- wurtzite BeO (space group P63mc), +2.25% shear strain between [0001] and [11-20]: DFT (PBE) E_strained − E_unstrained 2.385 meV per atom, shear stress τ 3.588 GPa
- Al2Ga2P3As (space group Amm2, #38), +2.4% [010] uniaxial strain: PBEsol+D3 E_strained − E_unstrained 4.354 meV per atom, uniaxial stress (tension positive) 2.792 GPa
- GeScSbTe4 (space group I-4m2, #119), -0.75% [001] uniaxial strain: DFT (PBE) E_strained − E_unstrained 0.511 meV per atom, uniaxial stress (tension positive) -0.701 GPa
- Sn2TiSSe5 (space group P3m1, #156), -1.5% [11-20] uniaxial strain: r2SCAN+D3(BJ) E_strained − E_unstrained 2.072 meV per atom, uniaxial stress (tension positive) -1.773 GPa
- Al2CS (space group R3m, #160), uniaxial ε_[1-100] = +1%, ε⊥ = 0: DFT (PBE) E_strained − E_unstrained 0.871 meV per atom, uniaxial stress (tension positive) 2.130 GPa
- CSi2N4 (space group P21/m, #11), +1% [010] uniaxial strain: GFN1-xTB (tight binding) E_strained − E_unstrained 1.069 meV per atom, uniaxial stress (tension positive) 3.647 GPa
- Hf3CrC2N2 (space group P4mm), +1% biaxial strain in the (001) plane, other dimensions held: DFT (PBE) (remark: doubtful) E_strained − E_unstrained 4.026 meV per atom
- Al2TlCAs (space group P4mm, #99), (001)-plane biaxial strain: +1%: PET-OMat-S (machine-learned potential) E_strained − E_unstrained 1.580 meV per atom, average in-plane normal stress (+ tensile, − compressive) 1.271 GPa
- Ga4PN3 (space group P-43m), +1% biaxial strain in the (111) plane: PET-OMAD-S (machine-learned potential) E_strained − E_unstrained 2.547 meV per atom, average in-plane normal stress (+ tensile, − compressive) 3.006 GPa
- Al6AsP2Sb3 (space group Cm, #8), +0.8% [001] uniaxial strain: optB88-vdW (remark: doubtful: it includes the strain energy of another functional's geometry) E_strained − E_unstrained 0.501 meV per atom
- molybdenum tantalum niobium oxide Mo2TaNbO8 (space group Cmm2, #35), (001) biaxial strain, ε∥ = -4.5%, ε⊥ = 0: DFT-LDA (remark: doubtful) E_strained − E_unstrained 93.85 meV per atom
- ordered Mg0.5Zn0.5O (space group P-4m2, #115), (001) biaxial strain, ε∥ = -3%, ε⊥ = 0: r2SCAN meta-GGA E_strained − E_unstrained 21.36 meV per atom, average in-plane normal stress (+ tensile, − compressive) -10.02 GPa
- bismuth iron nickel oxide Bi2FeNiO6 (space group R3, #146), +0.75% [0001] uniaxial strain: SevenNet-l3i5 (machine-learned potential) E_strained − E_unstrained 0.111 meV per atom, uniaxial stress (tension positive) 0.365 GPa
- Fe8Co5Pd3 intermetallic (space group Cmm2, #35), (001)-plane biaxial strain: +3%: DFT (PBE) (remark: doubtful) E_strained − E_unstrained 17.21 meV per atom
- wurtzite cadmium sulphide (space group P63mc, #186), (0001)-plane biaxial strain: +1%: Stillinger-Weber (force field) E_strained − E_unstrained 2.118 meV per atom, average in-plane normal stress (+ tensile, − compressive) 1.344 GPa
- TaNb2CN2 (space group P3m1), +1.5% biaxial strain in the (0001) plane, other dimensions held: MACE-MPA-0 (machine-learned potential) E_strained − E_unstrained 11.95 meV per atom, average in-plane normal stress (+ tensile, − compressive) 10.94 GPa
- PbSiAs2 (space group R3m, #160), (0001)-plane biaxial strain: +0.75%: MACE-MPA-0+D3(BJ) (machine-learned potential) E_strained − E_unstrained 0.389 meV per atom, average in-plane normal stress (+ tensile, − compressive) 0.305 GPa
- Sc2GeSiO7 (space group Cm, #8), (001)-plane biaxial strain: -1.6%: DFT (PBEsol) E_strained − E_unstrained 3.519 meV per atom, average in-plane normal stress (+ tensile, − compressive) -3.010 GPa
- Bi5SbSe2Te7 (space group P3m1, #156), (0001)-plane biaxial strain: +1%: r2SCAN+D3(BJ) E_strained − E_unstrained 1.485 meV per atom, average in-plane normal stress (+ tensile, − compressive) 0.711 GPa
- SrLaGaO4 (space group I4mm), -1% biaxial strain in the (100) plane: PET-MAD-S 1.6 (machine-learned potential) E_strained − E_unstrained 2.336 meV per atom, average in-plane normal stress (+ tensile, − compressive) -2.872 GPa
- AlGa3N4 (space group Cm), +1.5% shear strain between [001] and [010]: PET-MAD-S 1.6 (machine-learned potential) E_strained − E_unstrained 0.908 meV per atom, shear stress τ 1.747 GPa
- stannite HgCu2GeS4, (001)-plane biaxial strain: +2%: DFT (PBEsol) E_strained − E_unstrained 3.644 meV per atom, average in-plane normal stress (+ tensile, − compressive) 1.558 GPa
- barium titanium tin oxide Ba2TiSnO6 (space group Pmm2, #25), (001)-plane biaxial strain: -1.5%: DFT (PBE) E_strained − E_unstrained 5.722 meV per atom, average in-plane normal stress (+ tensile, − compressive) -4.477 GPa
- W3MoO12 (space group I4mm), +0.75% biaxial strain in the (100) plane: DFT (PBEsol) E_strained − E_unstrained 1.866 meV per atom, average in-plane normal stress (+ tensile, − compressive) 3.189 GPa
- indium gallium aluminum oxide InGaAl2O6 (space group R3, #146), (10-10)-plane biaxial strain: -1%: MACE-MPA-0 (machine-learned potential) E_strained − E_unstrained 2.152 meV per atom, average in-plane normal stress (+ tensile, − compressive) -3.494 GPa
- titanium tungsten oxide TiWO5 (space group Pmc21, #26), shear strain of +1.5% between the [001] and [010] directions: DFT (PBEsol) E_strained − E_unstrained 0.251 meV per atom, shear stress τ 0.323 GPa
- ZnMn6GeC2 (space group P4/mmm, #123), +1% [001] uniaxial strain: SevenNet-l3i5 (machine-learned potential) E_strained − E_unstrained 0.784 meV per atom, uniaxial stress (tension positive) 2.103 GPa
- sodium copper fluoride Na2CuF4 (space group P21/c, #14), (100)-plane biaxial strain: -0.75%: PET-OMat-S (machine-learned potential) E_strained − E_unstrained 0.388 meV per atom, average in-plane normal stress (+ tensile, − compressive) -0.633 GPa
- LiAgTa2O6 (space group R3), -2% biaxial strain in the (0001) plane: MACE-MPA-0 (machine-learned potential) E_strained − E_unstrained 7.137 meV per atom, average in-plane normal stress (+ tensile, − compressive) -4.992 GPa
- tin(IV) selenide (SnSe2), two-dimensional (2D) nanosheet, biaxial in-plane strain ε = +2.4%: SevenNet-l3i5 (machine-learned potential) E_strained − E_unstrained 7.964 meV per atom, average in-plane stress (tensile positive) 1.132 N/m
- Sb3As (space group R-3m), -1.5% biaxial strain in the (0001) plane: PET-OMAD-S (machine-learned potential) E_strained − E_unstrained 2.891 meV per atom, average in-plane normal stress (+ tensile, − compressive) -1.137 GPa
- ordered Cd0.8Hg0.2S (space group I-4m2, #119), shear strain of +1.5% between the [100] and [001] directions: Stillinger-Weber (force field) E_strained − E_unstrained 0.742 meV per atom, shear stress τ 0.638 GPa